Compound; System; Method; Remark; ΔEB(O 1s, initial state) with respect to the pristine-film O average [eV]; Initial-state contribution to the O 1s binding energy shift, referenced to the same atom with no defect present [eV]
amorphous Ga2O3; "O atom (bonded to 3 Ga; 2.67 Å from the defect) at an O vacancy holding two H (charge +2; as one H on metal and a hydroxyl; the missing O was bonded to 3 Ga; nearest metals Ga at 1.8 Å, Ga at 1.9 Å, Ga at 2.2 Å, Ga at 2.8 Å and Ga at 2.9 Å)"; r2SCAN; "not checked against measurements; a learned potential made the glass; without the cell's charged background, about 0.2 eV higher per unit of positive charge; with the core hole its sign may differ"; -0.16; 0.12
non-crystalline In–Ga–Zn oxide with [In]:[Ga]:[Zn] = 3:2:1; "O atom (bonded to 3 In; 3.08 Å from the defect) at interstitial H (charge +1; as a hydroxyl; nearest metals In at 2.6 Å, Ga at 2.6 Å, In at 2.8 Å, In at 3.1 Å and In at 3.1 Å)"; r2SCAN; "not checked against measurements; a learned potential made the glass; includes a lasting rearrangement of the glass; without the cell's charged background, about 0.2 eV higher per unit of positive charge; with the core hole its sign may differ"; -0.42; 0.05
amorphous ternary oxide containing indium and gallium in a mole ratio of 3 to 1; "O atom (bonded to 4 In; 3.33 Å from the defect) at interstitial H (charge +1; as a hydroxyl; nearest metals In at 2.4 Å, Ga at 2.7 Å, In at 2.7 Å, In at 2.8 Å and In at 2.9 Å)"; r2SCAN; "not checked against measurements; a learned potential made the glass; without the cell's charged background, about 0.2 eV higher per unit of positive charge; with the core hole its sign may differ"; 0.00; 0.13
amorphous Ga-Zn oxide (Ga:Zn = 5:1); "O atom (bonded to 3 Ga; 3.51 Å from the defect) at interstitial H (charge +1; as a hydroxyl; nearest metals Ga at 2.4 Å, Zn at 2.4 Å, Ga at 2.6 Å, Ga at 3.1 Å and Ga at 3.2 Å)"; r2SCAN; "not checked against measurements; a learned potential made the glass; without the cell's charged background, about 0.2 eV higher per unit of positive charge; with the core hole its sign may differ"; 0.62; 0.09
amorphous ternary oxide containing indium and gallium in a mole ratio of 2 to 1; "O atom (bonded to 3 In; to 3 In and 1 Ga without the defect; 2.51 Å from the defect) at an O vacancy holding two H (charge 0; as two H on metals; the missing O was bonded to 4 In; nearest metals In at 2.1 Å, In at 2.2 Å, In at 2.6 Å, In at 2.6 Å and In at 3.5 Å)"; r2SCAN; "not checked against measurements; a learned potential made the glass; with the core hole its sign may differ"; 0.17; 0.36
non-crystalline In–Ga–Zn oxide with [In]:[Ga]:[Zn] = 10:1:1; "O atom (bonded to 3 In; to 4 In without the defect; 3.74 Å from the defect) at interstitial H (charge +1; as a hydroxyl; nearest metals In at 2.6 Å, In at 2.6 Å, Ga at 2.7 Å, In at 3.1 Å and Zn at 3.2 Å)"; r2SCAN; "not checked against measurements; a learned potential made the glass; without the cell's charged background, about 0.2 eV higher per unit of positive charge; with the core hole its sign may differ"; -0.35; -0.05
amorphous InGaZnO4 (a-InGaZnO4); "O atom (bonded to 2 In and 2 Ga; 3.09 Å from the defect) at an O vacancy (charge 0; the missing O was bonded to 1 Ga and 3 Zn; nearest metals Ga at 1.5 Å, Zn at 1.5 Å, Zn at 2.6 Å, Zn at 2.7 Å and Ga at 3.6 Å)"; r2SCAN; "not checked against measurements; a learned potential made the glass; with the core hole its sign may differ"; -0.04; -0.18
amorphous ternary oxide containing gallium and zinc in a mole ratio of 1 to 2; "O atom (bonded to 4 Zn; 3.86 Å from the defect) at interstitial H (charge -1; as a hydroxyl; nearest metals Zn at 2.4 Å, Ga at 2.5 Å, Zn at 2.5 Å, Zn at 2.5 Å and Ga at 3.0 Å)"; r2SCAN; "not checked against measurements; a learned potential made the glass; metals trap two of the electrons, and in HSE06 such forms are almost never as stable as charge +1; without the cell's charged background, about 0.2 eV higher per unit of positive charge; with the core hole its sign may differ"; 0.10; -0.01